Task: estimate the r²SCAN result for CsTaAs2O8 [C2/m].
Answer: mean atomic volume 17.9 A^3/atom

Q: What does rVV10 give for Bi4Te2S [R-3m, No. 166]?
A: The arithmetic mean of the Voigt and Reuss shear moduli is 19.31 GPa, the Hill Young's modulus EH is 49.25 GPa, the C11 is 73.22 GPa, the C12 is 23.47 GPa, the C13 is 26.22 GPa and the C33 is 41.62 GPa.

Experiment gives Co2P (Pnma) a formation enthalpy of -196 kJ/mol (298 K).
Task: estimate the GGA-PBEsol result for Co2P [I4/mmm, No. 139].
Answer: enthalpy of formation -0.66 eV/atom

Task: estimate the MS-B86bl result for ScMn2In4 [I4/mmm] (remark: doubtful: it includes the strain energy of another functional's geometry).
Answer: enthalpy of formation -0.09 eV/atom

Q: What does r2SCAN+D4 give for BaP2O4H4 [Ccce, No. 68] (-0.5% uniaxial deformation along [001])?
A: The electron band mass is 0.72 m0.

Task: estimate the HSE result for Fe10CoNi [P-1].
Answer: N(E) within ~0.4 eV of EF 0.372 states/eV per atom, spin polarisation in the vicinity of the Fermi level -41.79 % and largest local magnetic moment (spin contribution) 3.121 Bohr magnetons

Task: estimate the TM result for Mo4GaGeC2 [P-6m2, No. 187] (-3% uniaxial deformation along [0001]).
Answer: calculated energy band gap 0.00 eV

Q: What does GGA-PBEsol give for TaNiGe [P-62m, No. 189] (remark: doubtful: two programs disagree under PBEsol)?
A: The optical extinction coefficient at a wavelength of 589 nm is 2.531.

Task: estimate the GGA-PBEsol result for Ru5Mo3 [P4/mmm].
Answer: lowest zone-centre optic mode frequency (negative when imaginary) 53.57 cm⁻¹

Q: What does r²SCAN give for TaCu2 [Fmmm, No. 69]?
A: The N(E) within ~0.4 eV of EF is 0.716 states/eV per atom.

Q: What does LDA give for Ni3Sn [Fm-3m, No. 225] (pressurized to 4 GPa)?
A: The N(E) within ~0.2 eV of EF is 0.682 states/eV per atom and the Fermi velocity averaged over the Fermi surface is 4.754 10⁵ m/s.

Task: estimate the vdW-DF-cx result for Y3Ni2MnAl3 [P-62m, No. 189].
Answer: N(E) within ~0.2 eV of EF 0.751 states/eV per atom, spin polarisation in the vicinity of the Fermi level 11.50 % and largest local magnetic moment (spin contribution) 2.501 Bohr magnetons

Q: What does AM05 give for Mn2Rh3Sb [P-3m1] (-1.5% biaxial strain in the (0001) plane)?
A: The N(E) within ~0.2 eV of EF is 0.594 states/eV per atom, the spin polarisation in the vicinity of the Fermi level is -6.08 % and the largest local magnetic moment (spin contribution) is 3.666 Bohr magnetons.

Task: estimate the HSE result for CsCaP [P4/nmm, No. 129].
Answer: enthalpy of formation -0.86 eV/atom

Q: What does GW (G0W0 from PBE) give for ScIr2Hf [Fm-3m, No. 225]?
A: The N(E) within ~0.2 eV of EF is 0.734 states/eV per atom and the Fermi velocity averaged over the Fermi surface is 5.292 10⁵ m/s.

Q: What does GFN1-xTB (tight binding) give for brookite (TiO2) (strained +6.75% in shear between [010] and [001])?
A: The E_strain is 8.450 meV per atom and the shearing stress (τ) is 4.192 GPa.